According to rev-vdW-DF2, Rb2S (space group Pnma) has a highest vibration at Γ, without the longitudinal shift of 192 cm⁻¹. At the HSE level, the calcium zinc phosphide CaZn2P2 (space group P-3m1) shows a computed least direct gap of 1.88 eV, a density of 4.01 g/cm³ and an energy above competing phases of -108 meV/atom. At the fully quasi-harmonic phonons in HSE06 (with r2SCAN's k-mesh correction) level, rock-salt SrO (space group Fm-3m) shows a mean linear thermal expansion at 300 K in the full quasi-harmonic approximation by HSE06 of 14.0 10⁻⁶/K. Experimentally, it has a linear thermal expansion coefficient of 13.5 10⁻⁶/K (NaCl type). At the HSE level, the silver mercury indium telluride Ag3Hg2In3Te8 (space group P-4) shows a lattice thermal conductivity in its best direction at 300 K by the Boltzmann equation in HSE06 of 1.30 W/(m K). At the r²SCAN level, lithium zinc orthogermanate (space group Pc) shows a lattice thermal conductivity along a at 300 K by the Boltzmann equation in r2SCAN of 15.19 W/(m K), a lattice thermal conductivity along b at 300 K by the Boltzmann equation in r2SCAN of 12.98 W/(m K), a lattice thermal conductivity along c at 300 K by the Boltzmann equation in r2SCAN of 13.16 W/(m K), a free path beyond which half of the heat is carried at 300 K by the Boltzmann equation in r2SCAN of 111.1 nm, a mean lattice thermal conductivity with one isotope of each element at 300 K by the Boltzmann equation in r2SCAN of 13.98 W/(m K) and a share of the heat-carrying phonons' scattering that is by four-phonon collisions at 300 K by the Boltzmann equation in r2SCAN of 4.3 %. At the r2SCAN, from the optical spectrum level, V3P (space group P42/n) shows a plasma energy of the free electrons of 1.81 eV. According to r²SCAN, the lead zirconium oxide PbZr2O6 (space group P-31m) has a volume of 13.1 Å³ per atom. At the r2SCAN with independent particles and HSE06's gap, at 589 nm level, orthorhombic bismuth orthotantalate shows a birefringence at 589 nm, if that lies below the direct gap of 0.037 and a refractive index at 589 nm, if that lies below the direct gap of 2.29. According to HSE, Ge2Te3 (space group C2/m) has a computed least direct gap of 1.00 eV. According to G0W0 from r2SCAN, Y2CdS4 thiospinel has an electrons' onset of fast impact ionisation by G0W0 of 7.61 eV, a computed band gap by G0W0, as the ionisation rates use it of 2.70 eV, a holes' onset of fast impact ionisation by G0W0 of 11.4 eV and a lifetime of electrons 15 eV above the conduction bottom by G0W0 of 0.72 fs. At the r²SCAN level, the (110) facet of scandium tin oxide Sc3SnO (space group P4/mbm) shows a surface energy of 1.16 J/m². According to derived from HSE06 and from r2SCAN's bands fitted to HSE06's (with spin-orbit coupling), the sodium silver iodide Na5AgI4 (space group I4/mmm) has a computed band gap with spin-orbit coupling of 1.43 eV. At the r2SCAN+rVV10 level, LaPd2GeSb (space group P4/nmm) shows a volume of 20.8 Å³ per atom. At the r2SCAN+rVV10 level, the Ca-Mg-Sn compound Ca4MgSn3 (space group I4/mcm) shows a width of the hyperbolic range of photon energy of 0.00 eV, a chroma C* of 3, a lightness L* of 74.3, a redness a* of 2, a yellowness b* of 1 and a least plasma energy over polarisations of 0.76 eV. According to HSE, monoclinic scandium sesquioxide has a computed least direct gap of 5.52 eV. Experimentally, Sc2O3 (Ia-3) has a band gap of 5.7 eV. According to r²SCAN, cubic LaAlO3 (space group Pm-3m) has a formation energy of -3.61 eV per atom. In experiments on LaAlO3 (perovskite, R-3c), the formation enthalpy is -1801.6 kJ/mol (298 K). At the Boltzmann equation in r2SCAN, with O's mass set to 79 level, the calcium zirconium oxide Ca6ZrO8 (space group Fm-3m) (temperature: 300, grain: 20, mass of: O, mass: 79.0) shows a share of the lattice thermal conductivity that is tunnelling between modes at 300 K by the Boltzmann equation in r2SCAN, with one element's mass changed of 7.46 %, a share of the heat-carrying phonons' scattering that is by four-phonon collisions at 300 K by the Boltzmann equation in r2SCAN, with one element's mass changed of 6.2 %, a free path beyond which half of the heat is carried at 300 K by the Boltzmann equation in r2SCAN, with one element's mass changed of 26.7 nm, a lattice thermal conductivity along a at 300 K by the Boltzmann equation in r2SCAN, with one element's mass changed of 5.04 W/(m K), a lattice thermal conductivity along b at 300 K by the Boltzmann equation in r2SCAN, with one element's mass changed of 5.04 W/(m K) and a lattice thermal conductivity along c at 300 K by the Boltzmann equation in r2SCAN, with one element's mass changed of 5.04 W/(m K). According to r2SCAN, from the Fermi surface, the lutetium indium carbide Lu2InC (space group P6_3/mmc) has a mean plasma frequency of 3.70 eV. At the r²SCAN level, the titanium molybdenum boride Ti3MoB4 (space group Pm) shows a root-mean-square Fermi velocity of 3.57 10⁵ m/s, a plasma frequency along a of 2.92 eV, a plasma frequency along b of 4.81 eV and a plasma frequency along c of 2.59 eV. According to derived from AMSET without the carriers' screening of phonons (r2SCAN's bands fitted to HSE06's, with spin-orbit coupling), and from the phonons' Boltzmann equation (r2SCAN), BaSiN2 (space group Cmce) has a peak figure of merit with holes at 600 K for the lattice scaled from 300 K of 0.057. At the r2SCAN+rVV10 level, LaCu4GeP2 (space group P4/nmm) shows a density of 7.03 g/cm³, an energy above competing phases of 50 meV/atom, a cohesive energy of 4.47 eV/atom and a states at Fermi level of 0.27 per eV per atom. According to rev-vdW-DF2, the praseodymium neodymium telluride PrNdTe (space group I4/mmm) (remark: 4f moments left out) has a magnetic moment of 0.00 μB per atom. At the HSE level, orthorhombic trizirconium tetranitride shows a magnetic moment of 0.00 μB per atom. According to MPB, on r2SCAN with the gap of HSE06, the lithium tantalum niobium oxide Li2TaNbO6 (space group R3) has a shortest wavelength at which a waveguide's dispersion is anomalous of 615 nm.